Compound	Space group	Method	Lowest optical phonon frequency at Γ (imaginary shown as negative) [cm^-1]
orthorhombic GaAlCoLa	Cmc2₁, #36	PET-OMat-S (machine-learned potential)	63.92